Calculated properties

Q: What does r2SCAN meta-GGA give for Ru-for-Ir substitution at the Σ5 (310)[001] symmetric tilt grain boundary in IrAl of CsCl type (on an Ir site at a distance of 1.3 Å from the grain boundary plane, 1 solute atom per 0.85 nm² of boundary) (remark: not checked against measurements)?
A: The segregation energy from substitutional solution in the IrAl bulk (negative when the solute is bound) is 0.83 eV.